At the LDA level, orthorhombic ordered Ga0.2Al0.8N (001) (Immm, no. 71) (14.4 Å slab) shows a conduction band minimum below the vacuum level of 3.62 eV.

According to r2SCAN, the (11-20) surface of Ga4AlN2P3 (R3m) (5.4 Å film) has a conduction band minimum below the vacuum level of 4.38 eV.

According to HSE06, rhombohedral FrLuSe2 (11-20) (R-3m, no. 166) (10.3 Å slab) has a conduction band minimum below the vacuum level of 1.85 eV.

At the PBEsol level, the (100) surface of PbBiO2F (P21/m) (12.3 Å film) shows a conduction band minimum below the vacuum level of 2.83 eV.

At the MS-PBEl level, a sheet of Pb2CdO2I2 shows a conduction band minimum below the vacuum level of 2.88 eV.

According to HSE06, the (010) surface of In3Ga2As4Sb (Cm) (8.5 Å film) has a conduction band minimum below the vacuum level of 3.69 eV.

According to r2SCAN+D3(BJ), a sheet of Hf2ZrS2Se4 (C2/m) (2 layers) has a conduction band minimum below the vacuum level of 5.12 eV.

According to HSE06, a (110)-oriented surface of monoclinic ScNbO4 (scandium niobate) (C2/m, no. 12) (11.1 Å slab) has a conduction band minimum below the vacuum level of 2.91 eV.

At the HSE06@PBE level, orthorhombic Al2GaP2As (010) (Imm2, no. 44) (7.8 Å slab) shows a conduction band minimum below the vacuum level of 3.95 eV.

At the vdW-DF-C09 level, monoclinic BaAgInP2 (100) (C2/m, no. 12) (12.9 Å slab) shows a conduction band minimum below the vacuum level of 3.25 eV.

According to r2SCAN+D3(BJ)-ATM, monoclinic SnTaO3 (100) (C2, no. 5) (10.3 Å slab) has a conduction band minimum below the vacuum level of 4.72 eV.

According to LDA, a (100) thin film of Mg2TaN3 (thickness ≈ 10 Å, indexed as {11-20} in the underlying hexagonal cell, Cd substituted for the outermost Mg) has a conduction band minimum below the vacuum level of 3.83 eV.

At the LDA level, the (11-20) surface of KPbP (P63mc) (8.3 Å film) shows a conduction band minimum below the vacuum level of 2.90 eV.

At the HISS level, monoclinic Cs4RhO4 (010) (C2/m, no. 12) (13.2 Å slab) shows a conduction band minimum below the vacuum level of 2.21 eV.

According to r2SCAN+rVV10, monoclinic MgSnGe2O6 (001) (C2/c, no. 15) (8.0 Å slab) has a conduction band minimum below the vacuum level of 3.63 eV.

According to rMS-RPBEl, orthorhombic AgInHfS3 (010) (Cmcm, no. 63) (7.5 Å slab) has a conduction band minimum below the vacuum level of 3.86 eV.